Computed values

We ran r2SCAN ΔSCF on r2SCAN+rVV10 geometries on a C atom (bonded to 3 H and N; one of 6 alike) of intact adsorbed ZrCp(NMe2)3 on pristine MgO(100) (at a coverage of 0.71/nm²) (remark: not checked against measurements; a bond of the surface opens) and found that its C 1s core-level shift relative to C bonded to 3 H and N in gas-phase ZrCp(NMe2)3 is -0.80 eV and its initial-state part of the C 1s shift (relative to C bonded to 3 H and N in gaseous ZrCp(NMe2)3) is 0.26 eV.
When the Be$_{\mathrm{Ga}}$–Ge$_{\mathrm{Ga}}$ pair in monoclinic Ga$_{2}$O$_{3}$ (charge +1, spin 1/2, on the Ga site with 4 O at a mean 1.84 Å and the Ga site with 4 O at a mean 1.84 Å, about C1 symmetry, nucleus: Be with 4 O at 1.60 to 1.90 Å, part of the defect, 1.9 Å from the atom with the most spin) is calculated with DD-PBE0 on HSE06 geometries, the isotropic part of the beryllium-9 hyperfine coupling tensor is 2.47 MHz, the dipolar hyperfine coupling constant T of ⁹Be (A∥ = a$_{iso}$ + 2T) is -1.15 MHz, the C$_{Q}$(⁹Be) is 1.11 MHz and the Voronoi spin population of the atom is -0.006 electrons.
When the reaction In-O + NH3 → In-NH2 + H-O of one molecule with one In-O bond in amorphous In2O3 (at one 2.21 Å bond picked for a low transition state, with the attacked In bonded to 5 O, and the leaving O to 4 In at angles of 86°, 94° and 146° to the bond) is calculated with PBE0-D3(BJ) on r2SCAN+rVV10 geometries (remark: barely checked against measurements; a learned potential made the glass; other bonds change too; probably about 0.2 eV too low, to judge by coupled cluster on molecules; the search is unsure in glasses with a metal), the activation energy relative to the molecule's lowest-energy state next to the bond is 0.28 eV.
We ran LC-ωPBE-D3(BJ)/SMD//B3LYP-D4 with no outer waters and a literature proton hydration energy on Fe(C$_{4}$H$_{4}$O$_{6}$)(H$_{2}$O)$_{3}$(aq) + H$_{2}$O = Fe(C$_{4}$H$_{4}$O$_{6}$)(OH)(H$_{2}$O)$_{3}$⁻ + H⁺ (ligand, in any protonation state: L-tartrate) (remark: the same calculation in ωB97M-V/SMD missed its lab check; the method's mean absolute error on like measurements is 4.1 log units) and found that its pK_a at 25 °C is 14.3.
We ran rev-vdW-DF2 on Hf(HF)NF3/HfN(100) with mixed Hf/N termination and found that its Bader net charge Q$_{ads}$ is -1.46 e, its ΔΦ upon adsorption (1 adsorbate per 1.03 nm²) is 0.75 eV and its ω$_{max}$ of the adsorbate (harmonic) is 2589 cm^-1.
We ran r2SCAN meta-GGA on Au on In's site in ZnInGaO4 in R3m (ordered model, neutral) and found that its off-centre shift of gold relative to the lattice site is 0.02 Å.
When an O-vacancy defect near the Hf$_{0.5}$Zr$_{0.5}$O$_{2}$(100) (orthorhombic)/Al$_{2}$O$_{3}$ (amorphous) interface (interface 2, depth 1.9 Å into a-Al$_{2}$O$_{3}$, 3 aluminum neighbors) is calculated with HSE06 hybrid DFT (remark: one site in one model; a metastable level; not converged with the cell's size; a lower structure may be missing; this method missed its lab check; includes rebonding), the optical charge transition level from +1 to +2 with respect to the VBM of orthorhombic-phase Hf$_{0.5}$Zr$_{0.5}$O$_{2}$, positive upward is 0.93 eV, the relaxation energy after the vertical transition from charge +1 to +2 is 3.74 eV and the ΔQ = (Σ m$_{i}$ ΔR_i²)^½ between charge states +2 and +1 is 16.5 amu^½ Å.
When Rh in place of one Ni atom in the top plane of the Ni-terminated δ-Ni2Si(100) surface (axes b < a < c) is calculated with RPBE on rescaled rev-vdW-DF2 geometries (remark: the same calculation in rev-vdW-DF2 missed its lab check on pure metals; the clean slab may be magnetic; run without spin, though it may be magnetic), the energy to replace one nickel atom with rhodium, using solid rhodium and ferromagnetic solid nickel as reservoirs is -0.25 eV.
When the recoil ejection of AlBr from the surface of aluminum (110) (clean starting surface, added bromine coverage 2.2 nm⁻²) (COM kick to AlBr along the outward normal, 7 Al-Al bonds to slab, group's Al at depth 2.31 Å from topmost atom, A$_{cell}$ = 0.90 nm², T = 0 K) is calculated with r2SCAN+rVV10 on r2SCAN geometries (remark: the same calculation in r2SCAN missed its lab check on differences between elements' cohesive energies), the energy cost of removing a neutral AlBr group with both fragment and surface held rigid is 2.70 eV.
When the band of the rock of CH3 bonded to Si (the highest in wavenumber of 3 such; 3 modes per cell) at the reacting site before the step Cl* + SiMe3* → SiMe3Cl (earlier: SiMe3Cl dissociates at its bond to Cl) on bare Ir(111) (1.0 nm² cell) is calculated with DFT (PBEsol) (remark: such values missed their lab check in r2SCAN+rVV10), the intensity-weighted mean harmonic frequency is 783 cm^-1.
When the thermal ALD cycle PtF$_{6}$ / purge / NH$_{3}$ / purge for Pt on Pt(111) (doses: 10 Pa for 2 s then 100 Pa for 10 s, with 5 s purges) is calculated with a mean-field microkinetic model on r2SCAN+rVV10//rev-vdW-DF2 (worse than guessing on published processes) (remark: this model missed its lab check; saturation is unsure, as dense layers rebuild the surface; near this end, the cycles swing, perhaps falsely, and their mean is taken), the lowest deposition temperature within the ALD window, scanned from 50 to 400 °C is 150 °C.
When a Ge$_{\mathrm{Ir}}$ center in IrO$_{2}$ in P4$_{2}$/mnm is calculated with r2SCAN meta-GGA (remark: not checked against measurements), the Ge impurity formation energy, referenced to bulk Ge and bulk Ir is -2.16 eV.
We ran r2SCAN+rVV10 on a gain peak (mostly the Si-H stretch of SiH bonded to Si) in the infrared difference spectrum (after less before, reacting groups only, field normal to the surface, 20 cm-1 line width) of the step SiH2CH3* → SiH* + CH4(g) (at two bonded surface atoms (Si-SiH2CH3 and Si-H)) on Si(110) slab with H atoms on the remaining surface sites (1.3 nm² surface cell) (remark: not checked against measurements; the product may have lower forms) and found that its IR intensity increase ΔI per cell, as one line of the same peak height is 7.5 km/mol.
When substitutional Re on the Sn site in freestanding 1T-SnS$_{2}$ monolayer is calculated with HSE06 hybrid DFT (remark: the defect holds the carrier little better than the perfect sheet does; such values missed their lab check), the charge-state transition level (2+/+) referenced to the VBM is -0.12 eV, the charge-state transition level (2+/+) under the CBM is 2.64 eV and the defect level ε(+2/+1) with respect to the vacuum level is -7.56 eV.
We ran r2SCAN meta-GGA on Sc impurity in W in Pm-3n (remark: this method missed its lab check on differences between solutes) and found that its equilibrium activation enthalpy of vacancy-assisted diffusion, with its most stable site as the zero of energy is 6.67 eV.
We ran DD-PBE0 on HSE06 geometries on the La$_{\mathrm{Zr}}$–V$_{\mathrm{O}}$ pair in monoclinic ZrO$_{2}$ in P2$_{1}$/c (charge -2, spin 1/2, on the O site with 3 Zr at a mean 2.09 Å, about C1 symmetry, nucleus: Zr with 7 O at 2.06 to 2.26 Å, 3.55 Å from the atom with the most spin) (remark: not checked against measurements) and found that its quadrupolar coupling constant of ⁹¹Zr is -21.8 MHz.
When the reaction Ru(chd)(CO)3* → Ru(cyclo[CH2CHCHCHCHCH])(CO)3* + H* on Ru(10-15) (chd: 1,3-cyclohexadiene) is calculated with rev-vdW-DF2 (remark: this method missed its lab check; the barrier may be far too high, as the path may not begin at the reactant's lowest pose; it probably has a faster way to split), the activation energy from the adsorbed reactant is 1.16 eV.
When atomic Al adsorbed on Al/Rh-terminated RhAl(110) precovered with 8.9 O per nm² (supercell area of 1.01 nm²) is calculated with rev-vdW-DF2 (remark: this method missed its lab check on clean surfaces; the surface itself rearranges; may include a further rebuilding of the surface), the E$_{form}$ relative to bulk Al is -2.29 eV and the change in adsorption energy relative to the clean surface (positive = weaker binding) is -1.69 eV.
When gaseous RuO2Br2 (name: dibromodioxoruthenium) is calculated with G0W0@ωB97X-D3(BJ)//ωB97X-D3(BJ) (remark: not checked against measurements), the binding energy of occupied level 13 counted down from the HOMO, degenerate levels counted once is 24.5 eV, the binding energy of occupied level 14 counted down from the HOMO, degenerate levels counted once is 29.5 eV and the binding energy of occupied level 15 counted down from the HOMO, degenerate levels counted once is 30.4 eV.
When a wurtzite ZnO(0001) film sandwiched between Zr-terminated ZrN(111) electrodes under short-circuit conditions (B1-phase ZrN strained in plane to the film's lattice parameters, 8 cation layers in the film, monodomain) is calculated with PBEsol on r2SCAN+rVV10 geometries (remark: the same calculation in r2SCAN+rVV10 missed its lab check; an interface reacted; sensitive to the k-mesh; a band edge is near the Fermi level in r2SCAN+rVV10, so carriers may spill into the film; includes any change in the interface's bonding), the change in electron Schottky barrier height on polarization reversal (P away from minus toward the electrode) is 0.03 eV.
When an O atom (neighbours Zn at 1.96 Å (which has 3 O), Zn at 2.00 Å (4 O), In at 2.16 Å (5 O), In at 2.20 Å (4 O); 2.58 Å from the defect) at an O vacancy (charge 0; the missing O was bonded to 2 In and 1 Zn; nearest metals In at 1.8 Å, Zn at 2.0 Å, In at 2.1 Å, In at 3.5 Å and Ga at 3.5 Å) in amorphous In-Ga-Zn-O (In:Ga:Zn = 4:2:3) is calculated with r2SCAN meta-GGA (remark: not checked against measurements; a learned potential made the glass; with the core hole its sign may differ), the O 1s binding energy shift in the initial-state approximation, relative to the O mean in the pristine film is 0.59 eV and the initial-state chemical shift of the O 1s XPS binding energy from the same atom's defect-free value is 0.51 eV.
We ran rev-vdW-DF2 on r2SCAN+rVV10 geometries on the reaction Si-N + HCl → Si-Cl + H-N of one molecule with one Si-N bond in amorphous phase of Si$_{4}$O$_{5}$N$_{2}$ (local geometry of one site selected for a low transition state: Si–N 1.62 Å, Si–N–Si 142°, 4 N nearest neighbours at the attacked Si, 2 Si at the leaving N) (remark: the same calculation in r2SCAN+rVV10 missed its lab check on reaction energies; a learned potential made the glass; the attacked bond doesn't fully break) and found that its energy of the product minus that of the free molecule plus the empty glass is -0.88 eV.
When the C$_{\mathrm{O}}$–Cu$_{\mathrm{i}}$ pair in alpha-Al$_{2}$O$_{3}$ (charge 0, spin 1/2, about C1 symmetry, nucleus: Cu with 1 C at 1.91 Å, 5 O at 2.04 to 2.10 Å and 2 Al at 2.21 to 2.23 Å, part of the defect and with the most spin) is calculated with DD-PBE0 on HSE06 geometries, the Voronoi spin population of the atom is 0.430 electrons.
When the 12 Zn atoms in amorphous Ga-Zn oxide (Ga:Zn = 5:1) (defect-free, quenched sample 6) is calculated with r2SCAN meta-GGA (remark: not checked against measurements; a learned potential made the glass), the average initial-state Zn 1s binding energy shift of the 6 atoms coordinated by 4 O, relative to the average over all Zn atoms is 0.08 eV and the average initial-state Zn 1s binding energy shift of the 4 atoms coordinated by 5 O, relative to the average over all Zn atoms is -0.06 eV.
When an O atom (bonded to 1 In and 2 Zn; 2.96 Å from the defect) at an O vacancy holding one H (charge -1; as H on metal; the missing O was bonded to 3 In and 1 Zn; nearest metals In at 1.9 Å, Zn at 2.2 Å, In at 2.3 Å, In at 2.5 Å and Ga at 3.2 Å) in amorphous In-Ga-Zn-O (In:Ga:Zn = 4:1:1) is calculated with r2SCAN meta-GGA (remark: not checked against measurements; a learned potential made the glass; it may ionize in a larger cell; metals trap two of the electrons, and in HSE06 such forms are almost never as stable as charge +1; without the cell's charged background, about 0.2 eV higher per unit of positive charge; with the core hole its sign may differ), the O 1s binding energy shift in the initial-state approximation, relative to the O mean in the pristine film is -0.86 eV and the initial-state chemical shift of the O 1s XPS binding energy from the same atom's defect-free value is -0.12 eV.
When a Zn atom (bonded to 4 O; 2.99 Å from the defect) at interstitial H (charge +1; as a hydroxyl; nearest metals Zn at 2.4 Å, Zn at 2.5 Å, Zn at 2.5 Å, In at 2.6 Å and Zn at 2.6 Å) in amorphous In-Zn oxide (In:Zn = 1:2) is calculated with r2SCAN meta-GGA (remark: such values missed their lab check; a learned potential made the glass; the sign means little, as η is near 1), the ⁶⁷Zn quadrupole coupling C_Q (eQV_zz/h) is -14.3 MHz and the η (EFG) is 0.93.
When Cr on Zn's site in zinc-blende ZnS in F-43m (in its lowest form at each charge) is calculated with HSE06 hybrid DFT (remark: not checked against measurements), the hydrostatic strain-induced shift in formation energy for charge state q = 0 at ΔV/V = -1.5% is 28 meV, the hydrostatic strain-induced shift in formation energy for charge state q = 0 at ΔV/V = +1.5% is -27 meV, the formation energy shift for q = 0 under -2% in-plane biaxial strain on (001), energetically preferred orientation is -19 meV, the formation energy shift for q = 0 under +2% in-plane biaxial strain on (001), energetically preferred orientation is -120 meV, the strain-induced shift in formation energy for the lowest-energy defect orientation, uniaxial stress along [110], -1% strain, q = 0 is -6 meV and the strain-induced shift in formation energy for the lowest-energy defect orientation, uniaxial stress along [110], +1% strain, q = 0 is -31 meV.
When Ti replacing Al at the coincidence heterointerface of RuAl(110) and the N-terminated (111) face of TiN (areal solute density 1/1.64 nm⁻², commensurate 13:21 surface cells, θ = 11.3°, ε(TiN) = 1.7%, -1.2%) is calculated with RPBE (remark: the same calculation in r2SCAN missed its lab check; an idealized interface, with no sites tried inside the TiN), the solute-induced change in the work of separation per solute atom in the Rice-Wang model, solute on the RuAl side after fracture (negative = embrittling) is 0.71 eV.
When the reaction CH3CH2I* → C2H5* + I* on Rh(111) precovered with 9.9 F per nm² (1.01 nm² cell) is calculated with optB88-vdW//rev-vdW-DF2 (remark: the same calculation in rev-vdW-DF2 missed its lab check on clean surfaces' barriers; any barrier to entering the layer is left out), the E$_{TS}$ relative to the gas-phase reactant is -1.32 eV.
When a Si atom (bonded to 3 H, and to 3 Mo of the surface) of intact adsorbed SiH3 on clean (110) surface of molybdenum (at a coverage of 0.89/nm²) is calculated with r2SCAN on r2SCAN+rVV10 geometries (remark: at best metastable, as a reacted form is lower), the Bader atomic charge q(Si) in the electronic ground state is 1.18 e, the Bader charge on core-ionised Si, counting the hole's positive charge is 0.19 e and the number of electrons gained by the adsorbate on core-hole formation from Bader analysis, which overestimates the charge transfer is 1.08.
We ran r2SCAN+rVV10 on the band of the antisymmetric C-H stretch of CH2 bonded to C and Mo (mixed with the antisymmetric C-H stretch of CH3 bonded to C; one mode per cell) at the reacting site after the step O-MoCl4* + AlEt3 → O-MoEtCl3* + AlEt2Cl (earlier: MoCl5 binds at O-H and loses Cl as HCl) on α-cristobalite SiO$_{2}$(101) surface with 4.9 single silanol groups per nm² (1.6 nm² surface cell) (remark: the product may have lower forms) and found that its mean internuclear distance r of the bonds taking part in the stretch is 1.091 Å, its k$_{∥}$ (Cartesian, interatomic, along the bond) is 30.6 eV/Å² and its relative contribution of the named vibration to the band is 80 %.
When a single Ni adatom on a free-standing 2H MoS$_{2}$ monolayer with 2% in-plane biaxial compression is calculated with r2SCAN+rVV10, the favored charge state with the Fermi energy at the gap centre is 0.00 e.